Simulation summary

Q: What does r2SCAN+rVV10 give for the (221) surface plane of L12 Pt3Co?
A: The surface energy is 2.4 J/m².

Task: estimate the DFT (r2SCAN) result for the (100) surface plane of orthorhombic ordered InAs0.25P0.75 (#38).
Answer: surface energy 0.7 J/m²